HfCdCu2Se2Te2 (space group Fmm2, no. 42); hybrid DFT (HSE06) (remark: without LO-TO splitting); highest optical phonon frequency at Γ: 227 cm^-1
InZn2LiO4 (space group I-42m, no. 121); MACE-MPA-0 (machine-learned potential) (remark: without LO-TO splitting); highest optical phonon frequency at Γ: 537 cm^-1
In3GaN2As2 (space group Cm), +1% biaxial strain in the (010) plane; GAM (remark: without LO-TO splitting); highest optical phonon frequency at Γ: 452 cm^-1
Cu2Cd3Zr3 (space group P-62m, no. 189); DFT (PBEsol) (remark: without LO-TO splitting); highest optical phonon frequency at Γ: 216 cm^-1
MoTiGe2Si2 (space group Amm2, no. 38), -2% uniaxial strain along [001]; DFT (PBEsol) (remark: without LO-TO splitting); highest optical phonon frequency at Γ: 342 cm^-1
ZnHgTe2 (space group Pmn21), at 1 GPa; DFT (r2SCAN) (remark: without LO-TO splitting); highest optical phonon frequency at Γ: 183 cm^-1
Mg2Pb2SSe3 (space group P3m1), on the lattice of Mg2Cd2SSe3; PET-OMat-S+D3(BJ) (machine-learned potential) (remark: without LO-TO splitting); highest optical phonon frequency at Γ: 371 cm^-1
NbAlMg2O6 (space group Fm-3m, no. 225); DFT (PBEsol) (remark: without LO-TO splitting); highest optical phonon frequency at Γ: 944 cm^-1